| Crystal | Case | Theory | Remark | Number of Bader electrons that the electrode gains from the defect | Bader charge of the Ti atom [e] |
|---|---|---|---|---|---|
| substitutional Ti at the Al site in amorphous Al2O3 between two Ru(0001) electrodes | 2.3 Å from the electrode's outer plane at interface 1, at a site bonded to 3 O + 2 Ru, 10.5×10¹³ per cm² | HSE06 | one site in one model; run without spin | 0.13 | 1.95 |